DFT results

| Crystal | Space group | Functional | Remark | net magnetization [μB per atom] |
|---|---|---|---|---|
| SnPS3 | Pc | DFT (PBE) | - | 0.00 |
| Lu2CaBaO5 | #63 | HSE06 hybrid DFT | - | 0.00 |
| Au5RbFr4 | #83 | HSEsol | - | 0.00 |
| BaOCNI | #62 | r2SCAN meta-GGA | - | 0.00 |
| GeAs4Te7 | P-3m1 | optB86b-vdW | - | 0.00 |
| PbCoTe2O6 | #4 | r2SCAN+U | - | 0.00 |
| PtGdSi | #187 | r2SCAN meta-GGA | - | 2.44 |
| Cs2Ba2V3F12 | R-3m | r2SCAN+U | the magnetic order is undecided | 0.16 |
| CaSr5Ge2H4 | #38 | r2SCANh | - | 0.00 |
| BaIrCd2 | Cmcm | r2SCAN meta-GGA | - | 0.00 |
| FeMnKAs2 | #119 | r2SCAN meta-GGA | - | 0.00 |
| NaZn4Sb3 | P-6m2 | r2SCAN+rVV10 | - | 0.00 |
| Mn2CoZnF8 | #71 | DFT (PBE) | - | 0.00 |
| Rh2Sm3 | #148 | DFT (PBE) | 4f moments left out | 0.00 |
| NaTl-type InLi | - | DFT (PBE) | - | 0.00 |
| MoZn2PN5 | #9 | r2SCAN meta-GGA | - | 0.00 |
| Ni2AsO4F | #141 | r2SCAN+U | - | 0.00 |
| Pt3Rb3Sb2 | #166 | r2SCAN+rVV10 | - | 0.00 |
| RbSnF3 | R3m | HSE06+D3 | - | 0.00 |
| YNaCs2I6 | #225 | r2SCAN+rVV10 | - | 0.00 |
| Au3Tl2Se2Br | #12 | r2SCAN+rVV10 | - | 0.00 |
| CaF2 | #70 | DFT (PBE) | - | 0.00 |
| CaK6Si8 | #205 | r2SCAN meta-GGA | - | 0.00 |
| Fe2Ti3Sb2 | #160 | r2SCAN meta-GGA | - | 0.29 |
| BaPd4CuPb3 | Cmcm | r2SCAN meta-GGA | - | 0.00 |
| KMo3S3 | P63/m | HSEsol | - | 0.04 |
| GaZnNiMn3 | #156 | DFT (PBE) | - | 0.00 |
| ZnMoV2 | #225 | r2SCAN meta-GGA | - | 0.00 |
| Al2CuCl8 | #12 | r2SCAN+rVV10 | the magnetic order is undecided | 0.09 |
| cubic HfCaF6 | - | PBE0 | - | 0.00 |
| monoclinic WO2 | P21/c | r2SCAN meta-GGA | - | 0.00 |
| SnNiV | #216 | r2SCAN meta-GGA | - | 0.00 |